thermal PtSi ALD on PtSi(011) (Si termination, b < a < c) with Pt(CH3)2(CO)2 as the precursor and SiCl4 followed by H2 as co-reactants, doses: 10 Pa for 2 s then 100 Pa for 10 s then 100 Pa for 10 s, with 5 s purges / a mean-field microkinetic model on rev-vdW-DF2 (worse than guessing on published processes) (remark: this model missed its lab check; growth from the precursor alone may be false; the model has no sink for the precursor's carbon, so any that stays limits growth; saturation is unsure, as dense layers rebuild the surface; no growth of PtSi, with solid C favoured; that may be false, as this functional puts deposition too far uphill; not yet steady) / net number of Pt atoms deposited per unit area per cycle at 200 °C 0.012 atoms/nm² / net number of Si atoms deposited per unit area per cycle at 200 °C 0.00 atoms/nm²